DFT results

| compound | space group | case | theory | remark | result |
|---|---|---|---|---|---|
| Cu | Fm-3m | free-standing 1.14 nm thick (110) film, 9 atomic layers, with 5.5 Cl atoms/nm² adsorbed in an ordered layer on the top face | r²SCAN | - | density of states at the Fermi level (per atom of the conductor) 0.317 states/(eV atom) |
| bare a-Al2O3 surface | - | F atom (bonded to W, and to Al of the surface; one of 2 alike) of intact adsorbed WF6, coverage 0.90 per nm² | PBEsol ΔSCF on r2SCAN+rVV10 geometries | not checked against measurements; one small patch, and a learned potential made the glass; partly dissociated, with a bond stretched by over 18%; at best metastable, as a reacted form is lower | core-level F 1s binding-energy shift (relative to F bonded to W in gaseous WF6) -1.11 eV |
| antipolar orthorhombic (Pbca) ZrO2 with La on 6.25% of the cation sites and F on 3.12% of the anion sites | - | stress-free, one quasi-random Zr30La2O62F2 cell | r2SCAN+rVV10 | - | volume per cation site 34.46 Å³ |
| SiO2/Si(001) (model 3) | - | O atom (bonded to 2 Si at 1.62 to 1.63 Å with an angle of 146°; 2.3 Å from the defect's centre; 4.5 Å into the amorphous SiO2 from the interface) at an O vacancy (charge 0; 5.6 Å into the amorphous SiO2 from the interface) in a stack | PBEsol ΔSCF on HSE06 geometries | atoms' shifts narrowly missed their lab check; one small model of the interface | core-level O 1s binding-energy shift (relative to the same atom without the defect) -0.09 eV; initial-state part of the O 1s shift (relative to the same atom without the defect) 0.16 eV; final-state (screening) part of the O 1s shift (relative to the same atom without the defect) -0.25 eV |
| m-hafnium oxide | - | indium–indium complex (In_Hf–In_Hf), charge -1, spin 1/2, about C1 symmetry, nucleus: O with 2 Hf at 2.01 to 2.13 Å and 1 In at 2.11 Å, 2.78 Å from the atom with the most spin | DD-PBE0 on HSE06 geometries | this charge is never the stable one | isotropic ¹⁷O hyperfine coupling a -9.38 MHz; axial ¹⁷O hyperfine coupling b (A∥ = a + 2b) -7.97 MHz; quadrupole coupling eQVzz/h of ¹⁷O -2.36 MHz; net spin on the atom (in its Voronoi cell) 0.044 electrons |
| MoP | P-6m2 | free-standing 1.13 nm thick (11-20) film, 7 atomic layers, with 5.6 Cl atoms/nm² adsorbed in an ordered layer on the top face | RPBE on rescaled r2SCAN geometries | functionals differ widely on its moments | density of states at the Fermi level (per atom of the conductor) 0.729 states/(eV atom) |
| C interstitial near SiO2 on polar-face 4H-SiC | - | 4.5 Å into the amorphous SiO2 from interface 2, the C face, (000-1), of 4H-SiC against SiO2, bonded to 1 O + 1 Si at charge +2, bonded to 1 O + 2 Si at charge -2 | HISS | one site in one model; one charge is only metastable; includes a wider rearrangement of the stack; its rebonding leaves an atom further out short of a bond; involves a charge that breaks a bond of the interface's own; not converged with the cell's size; the same calculation in HSE06 missed its lab check | transition level above valence band of 4H-SiC (-1/-2) 4.47 eV |
| a-In-Ga-O (cation ratio In:Ga = 1:1) | - | Ga atom (bonded to 4 O; 3.06 Å from the defect) at interstitial H (charge -1; as a hydroxyl; nearest metals Ga at 2.3 Å, Ga at 2.6 Å, In at 2.6 Å, In at 2.9 Å and Ga at 3.1 Å) | r²SCAN | such values missed their lab check; a learned potential made the glass; metals trap two of the electrons, and in HSE06 such forms are almost never as stable as charge +1; includes a lasting rearrangement of the glass | quadrupole coupling C_Q of ⁷¹Ga 18.1 MHz; field-gradient asymmetry η 0.85 |
| (101) surface of α-cristobalite SiO2 with 4.9 Q³ silanols/nm² | - | band of the bend of OH bonded to Si (one mode per cell) at the reacting site before the step Hf-O-H* + InMe3 → Hf-O-InMe2* + CH4 (earlier: HfCl4 binds at O-H and loses Cl as HCl, then H2O replaces the grafted group's Cl with OH, releasing HCl (three times)), 1.6 nm² cell | rev-vdW-DF2 | such values missed their lab check in r2SCAN+rVV10 | harmonic wavenumber 1073 cm-1 |
| gallium vacancy near the interface of SiO2 with the (1-100) surface of GaN | - | 0.6 Å into the GaN from interface 2, at a site bonded to 3 N + 1 O, Fermi level at the VBM of GaN, against α-Ga | r²SCAN | one site in one model; includes a wider rearrangement of the stack; the carrier is trapped on other atoms nearby; not converged with the cell's size; not checked against measurements | formation energy (charge +2) 3.69 eV; formation energy (charge +1) 3.77 eV |
| the aqueous cleavage of the In-O bond of In(OH)2(H2O)-OSn(OH)3 (a cluster model of an oxide of In, Ga, Zn or Sn, such as IGZO or ITO) by HF2⁻ | - | 3 further explicit waters, etchant at 1 mol/L, a path on which the metal first binds the new group | ωB97M-V/C-PCM//B3LYP-D4 | this method missed its lab check; the change with temperature is unreliable; the metal has fewer neighbors than in many solids, so may react far more easily than its film; the metal may hold too few waters; ωB97M-V's barriers on metals are below measured ones; forms with a further bridge, which can be much lower, were left out | log10 of the Eyring rate per bond in s⁻¹ (80 °C, 1 mol/L of etchant) 4.1 |
| a-In-Ga-O (cation ratio In:Ga = 1:2) | - | Ga atom (neighbours O at 1.82, 1.86, 1.88 and 1.89 Å; nearest metal Ga at 3.04 Å; 2.93 Å from the defect) at an O vacancy with one H 3.7 Å away (charge 0; as H on metal; the missing O was bonded to 3 Ga; the metals nearest to the vacant site are Ga at 1.7 Å, In at 2.2 Å, In at 2.3 Å, In at 3.0 Å and Ga at 3.4 Å) | r²SCAN | not checked against measurements; a learned potential made the glass; this method's Ga and In couplings were 30 to 70% too small in two measured radicals; the isotropic part lacks core polarization; this form is never the stable one in HSE06 | isotropic ⁶⁹Ga hyperfine coupling 100 MHz; principal ⁶⁹Ga hyperfine value (smallest in size) 96.0 MHz; principal ⁶⁹Ga hyperfine value (middle in size) 97.0 MHz; principal ⁶⁹Ga hyperfine value (largest in size) 106 MHz |
| hexagonal aluminum nitride (AlN) | P63mc | decohesion at a (10-10) layer of manganese atoms substituting for aluminum, wurtzite structure, 1.62 Mn per nm² or 1 per 4 primitive cells of the plane, neutral cell, cut between atomic planes 1.79 Å apart, with Al and N outermost on both sides | r²SCAN | - | largest atomic magnetic moment (at a rigid opening of 0.25 Å) 3.57 μB; largest atomic magnetic moment (at a rigid opening of 0.45 Å) 3.61 μB; largest atomic magnetic moment (at a rigid opening of 0.65 Å) 3.63 μB; largest atomic magnetic moment (at a rigid opening of 0.9 Å) 3.65 μB; largest atomic magnetic moment (at a rigid opening of 1.4 Å) 3.67 μB; largest atomic magnetic moment (at a rigid opening of 2.2 Å) 3.68 μB |
| β-Si3N4(0001) with surface densities of 6.0 nm⁻² for NH2 and 6.0 nm⁻² for NH | - | band of the N-H stretch of weakly hydrogen-bonded NH bonded to Hf and Si (one mode per cell) at the reacting site before the step N-Hf(NH2)(NMe2)2* + NH3 → N-Hf(NH2)2(NMe2)* + HNMe2 (earlier: Hf(NMe2)4 binds at N-H and loses NMe2 as HNMe2, then NH3 replaces the grafted group's NMe2 with NH2, releasing HNMe2), 1.5 nm² cell | PBEsol | not checked against measurements; rough, from few k-points | infrared intensity (per cell, summed over both in-plane directions) 84 km/mol |
| H interstitial in an amorphous Sn-Zn mixed oxide (Sn:Zn = 1:1 by moles of metal) | - | 155-atom sample no. 4, Fermi level at the conduction band minimum, against ½H2 | HISS | a learned potential made the glass; the activation energy is too high, to judge by measurements on In-Ga-Zn oxides | lowest formation energy plus long-range migration barrier (charge +1) 0.46 eV |
| O vacancy decorated with 2 F atoms in the interfacial region of orthorhombic Hf0.5Zr0.5O2(100) on amorphous Al2O3 | - | 0.0 Å into the amorphous Al2O3 from interface 1 | HSE06 | one site in one model; not checked against measurements | binding energy (positive if bound) relative to 2 free F atoms (charge 0 before and after) 11.54 eV; binding energy (positive if bound) relative to 2 free F atoms (charge -1 before and after) 11.39 eV; binding energy (positive if bound) relative to 2 free F atoms (charge -2 before and after) 11.81 eV; binding energy (positive if bound) relative to 2 free F atoms (Fermi level at the CBM of orthorhombic Hf0.5Zr0.5O2) 11.65 eV |